Simulation summary

α-cristobalite SiO2(101) with 4.9 single silanols per nm², band of the antisymmetric La-O stretch of OH bonded to La (one mode per cell) at the reacting site before the step La-O-H* + Hf(NMe2)4 → La-O-Hf(NMe2)3* + HNMe2 (earlier: LaCp3 binds at O-H and loses Cp as CpH, then H2O replaces the grafted group's Cp with OH, releasing CpH (twice)), 1.6 nm² cell by r2SCAN+rVV10 (remark: not checked against measurements; other bonds also changed, which the equation doesn't show; less sure, as it couples to atoms that were held) -> infrared intensity per cell for polarization perpendicular to the surface 3.5 km/mol
Ir(111) with no preadsorbed species, band of the scissor of NH2 bonded to two Ir (2 modes per cell) at the reacting site after the step N2H4 → NH2* + NH2* (N2H4 dissociates at its N-N bond), 1.0 nm² cell by DFT-PBEsol (remark: not checked against measurements; the product may have lower forms) -> infrared intensity per cell for polarization perpendicular to the surface 66 km/mol
a-InGaZnO₄ (6.9 OH/nm²), band of the O-H stretch of weakly hydrogen-bonded OH bonded to Ga and In (one mode per cell) at the reacting site after the step O-H* + O-SiMe2(NMe2)* → (O)2SiMe2* + HNMe2 (earlier: SiMe2(NMe2)2 binds at O-H and loses NMe2 as HNMe2), 1.2 nm² cell by rev-vdW-DF2 (remark: not checked against measurements; one small patch, and a learned potential made the glass; the product may have lower forms) -> infrared intensity per cell for polarization perpendicular to the surface 25 km/mol
OH/H-terminated Si(100)-(2×1) (one of each per dimer, all OH on the same side of the dimer row), band of the symmetric Hf-Cl stretch of Cl bonded to Hf (mixed with the motion of the slab's own bonds; one mode per cell) at the reacting site after the step O-H* + O-HfCl3* → (O)2HfCl2* + HCl (earlier: HfCl4 binds at O-H and loses Cl as HCl), 1.2 nm² cell by r2SCAN+rVV10 (remark: not checked against measurements; the product may have lower forms; less sure, as it couples to atoms that were held) -> infrared intensity per cell for polarization perpendicular to the surface 18 km/mol